Simulation summary

Formula & Symmetry & Functional & Result \\
\hline
B2 VMn & - & r²SCAN & largest atomic moment 2.62 μB; magnetisation 0.09 T; size of the spin polarisation at Fermi level 6 % \\
Ta3O2 (tantalum oxide) & P4/mmm, tetragonal & r²SCAN & formation energy -1.48 eV/atom \\
Cu3GaO6 (copper gallium oxide) & C2/m, monoclinic & r2SCAN+rVV10 & magnetic moment 0.00 μB/atom \\
caesium sulfide & P63/mmc, hexagonal & r2SCAN+rVV10 & magnetic moment 0.00 μB/atom \\